bare monoclinic ZrO2(001) substrate, ordered monolayer of the phosphonic acid C10H6F17O3P (R-PO(OH)2 → RPO3H* + H*, R = 1H,1H,2H,2H-perfluorodecyl, H* on a surface anion), coverage 3.73 molecules nm⁻², 1 per surface cell; BEEF-vdW on rev-vdW-DF2 geometries (remark: not checked against measurements; the surface may rebuild to a lower form); per-molecule reaction energy ΔE_r (from the uncoated surface and gaseous reactant, ΔE_r < 0 favorable): -3.36 eV